Within SevenNet-l3i5 (machine-learned potential), monoclinic ordered Mg$_{0.125}$Zn$_{0.875}$Se (space group Pm, #6) is found to have a mean atomic volume of 24 Å^3/atom. orthorhombic AgInCuSn (space group Pmn2$_{1}$, #31) was studied in r2SCAN, where its average DOS within approximately ±0.2 eV of the Fermi level equals 0.343 states/eV per atom. Within PET-OMat-S (machine-learned potential), tetragonal ordered InP$_{0.5}$As$_{0.5}$ (space group P$\bar{4}$m2, #115) ((001) in-plane biaxial strain of +2.25%) (remark: without LO-TO splitting) is found to have a highest phonon wavenumber at q = 0 (without LO–TO splitting) of 271 cm⁻¹. Within PBEsol, L11 NiCu is found to have a heat of formation of 0.0 eV atom⁻¹. tetragonal Lu$_{6}$ZnSnC$_{2}$ (space group P4/mmm, #123) was studied in WC, where its average DOS within approximately ±0.2 eV of the Fermi level equals 0.371 states/eV per atom. monoclinic Rb$_{2}$O$_{6}$IBr (space group Cm, #8) was studied in MACE-MPA-0 (machine-learned potential), where its isotropic shear modulus μ (Hill approximation) equals 9.87 GPa, its Hill-averaged Young's modulus equals 24.49 GPa, its Poisson's ratio (Hill) equals 0.240, its polycrystalline longitudinal elastic wave velocity v$_{l}$ equals 2.734 km s⁻¹, its speed of sound (shear waves, polycrystal) equals 1.599 km s⁻¹ and its Debye temperature Θ$_{D}$ from the average sound velocity equals 193.3 K. Within MACE-MPA-0 (machine-learned potential), TiAl (space group P-6m2) (-3% biaxial strain in the (0001) plane) (remark: without LO-TO splitting) is found to have a highest phonon wavenumber at q = 0 (without LO–TO splitting) of 234 cm⁻¹. Within PBE+D3(BJ), tetragonal yttrium oxyiodide (space group P4/nmm, #129) is found to have a mean atomic volume of 23 Å^3/atom. cubic ordered Ta$_{0.5}$Nb$_{0.5}$Mn$_{2}$ (space group F$\bar{4}$3m, #216) was studied in LDA, where its average DOS within approximately ±0.2 eV of the Fermi level equals 1.728 states/eV per atom and its largest single-site spin moment (m$_{max}$) equals 0.002 Bohr magnetons. A15 Nb$_{3}$Si was studied in PW91, where its compression modulus equals 183 GPa. Within PBEsol, trigonal NbTiAl$_{10}$ (space group P312, #149) is found to have a mean atomic volume of 16 Å^3/atom. orthorhombic NbW$_{3}$Se$_{8}$ (space group Pmm2, #25) (uniaxial strain ∥ [100]: +3.6%) was studied in PBE+D3(BJ), where its average DOS within approximately ±0.4 eV of the Fermi level equals 0.260 states/eV per atom, its strain energy equals 12.81 meV atom⁻¹ and its uniaxial stress (+ tensile, − compressive) equals 5.525 GPa. Within PET-MAD-S 1.6 (machine-learned potential), rhombohedral Pb$_{2}$SnCd$_{2}$Te$_{5}$ (space group R3m, #160) (remark: without LO-TO splitting) is found to have a highest phonon wavenumber at q = 0 (without LO–TO splitting) of 128 cm⁻¹. Within PBEsol, orthorhombic TaVN$_{2}$ (space group Pmm2, #25) is found to have an average DOS within approximately ±0.2 eV of the Fermi level of 0.099 states/eV per atom, an isotropic shear modulus μ (Hill approximation) of 254.1 GPa, a Hill-averaged Young's modulus of 613.1 GPa, a Poisson's ratio (Hill) of 0.206, a polycrystalline longitudinal elastic wave velocity v$_{l}$ of 7.812 km s⁻¹ and a speed of sound (shear waves, polycrystal) of 4.752 km s⁻¹. Within PBE, cubic BaSrHfZrO$_{6}$ (space group F$\bar{4}$3m, #216) is found to have an electron band mass of 0.47 m_e. Within SevenNet-0 (machine-learned potential), orthorhombic Pb$_{2}$BiTaO$_{6}$ (space group Amm2, #38) ((001) in-plane biaxial strain of +2.4%) is found to have a mean atomic volume of 18 Å^3/atom.